[r2SCAN] substitutional N at the O site in amorphous InGaZnO4 quenched at 270 K/ps, site-averaged (remark: a learned potential made the glass; not checked against measurements, and a related check on crystals missed; the sites that gave a value needn't be typical): reaction energy for filling the oxygen vacancy with ½N2 (charge state 0 → -1, Fermi level at the CBM, negative if favorable) = 0.21 eV, reaction energy for filling the oxygen vacancy with ½N2 (charge state +2 → -1, Fermi level at the CBM, negative if favorable) = 0.51 eV